Simulation summary

LuGaAl2O6 (Cm) was studied in PBEsol (remark: doubtful), where its hole mass (harmonic mean over directions) equals 2.146 m_e.
Within r²SCAN+D3(BJ), α-BeCl2 (Ibam) (+2% biaxial strain in the (100) plane) is found to have a hole mass (harmonic mean over directions) of 2.892 m_e, an energy relative to the unstrained cell of 2.496 meV/atom and a mean in-plane stress, positive in tension of 0.898 GPa.
Within GFN1-xTB (tight binding), an isolated sheet of ordered MoSe0.5S1.5 (+1.6% uniaxial strain along a shortest lattice vector, other dimensions held) is found to have a hole mass (harmonic mean over directions) of 1.267 m_e, an energy relative to the unstrained cell of 2.025 meV/atom and a uniaxial stress, positive in tension of 1.264 N/m.
MgS (P6_3mc) (+2% biaxial strain in the (0001) plane) was studied in r2SCAN, where its hole mass (harmonic mean over directions) equals 0.712 m_e, its energy relative to the unstrained cell equals 6.042 meV/atom and its mean in-plane stress, positive in tension equals 2.096 GPa.
Within r2SCAN, PbTiO3 (Imma) (remark: doubtful) is found to have a hole mass (harmonic mean over directions) of 0.464 m_e.
Within WC, rock-salt SrTe (Fm-3m) is found to have a hole mass (harmonic mean over directions) of 0.330 m_e.
HfTiSi2O8 (Pmmm) (-4.5% biaxial strain in the (010) plane, other dimensions held) was studied in r2SCAN, where its hole mass (harmonic mean over directions) equals 1.973 m_e and its mean in-plane stress, positive in tension equals -40.58 GPa.
Within PBEsol, ordered ZnS0.8Se0.2 (Imm2) is found to have a hole mass (harmonic mean over directions) of 0.361 m_e.
Within r2SCAN, Ga2CS (P3m1) is found to have a hole mass (harmonic mean over directions) of 0.351 m_e.
PbSnTi2O6 (P4/mmm) (on the lattice of PbSnZr2O6) was studied in PBEsol (remark: doubtful), where its hole mass (harmonic mean over directions) equals 0.481 m_e.
Within r2SCAN, Al6P5As (Cm) is found to have a hole mass (harmonic mean over directions) of 0.392 m_e.
Ga2AlAs3 (P3m1) (-1.2% biaxial strain in the (0001) plane) was studied in PW91, where its hole mass (harmonic mean over directions) equals 0.156 m_e.